MACE-MPA-0+D3(BJ) (machine-learned potential) predicts that ZnSrBaSeO6 (space group F-43m) (remark: doubtful: the cell and its end members may not have kept one structure) has an E_mix (ref. Ba2ZnSeO6 and Sr2ZnSeO6, both Fm-3m) of 9.558 meV atom⁻¹.